Calculations on Ga₄MnNi₅ [No. 123] (at 10 GPa) with SOGGA yield a cell volume per atom of 11 A^3/atom.